At₂Cl₂Cs₂Pb (I4/mmm, No. 139), (100) face, 8.5-Å-thick slab / HSE06 hybrid DFT / E_vac − E_VBM 5.45 eV
L12 Cu₃Pd (Pm3̄m, No. 221) / HSE06 hybrid DFT / calculated Eg 0.00 eV; vs lab value: Cu3Pd (Fm-3m): band gap 0 eV (a metal, no gap)
Pt₄Ti, film, in (001) orientation,, about 14 Å thick, orientation given in the ordered crystal's axes, with nickel in place of the outermost platinum / HISS+SOC / work function Φ 3.79 eV
FeLaSi₂ (R3̄m, No. 166), (112̄0) face, 3.9-Å-thick slab / DFT (PBEsol) / net magnetic moment μ 0.63 Bohr magnetons per atom